First-principles data

(benzene)(1,3-cyclohexadiene)ruthenium adsorbed on bare Cu(111), coverage 1.14 per nm², intact; r2SCAN+rVV10; shortest bond from adsorbate C to surface Cu 2.72 Å; largest change in Ru-C bond length on adsorption -0.016 Å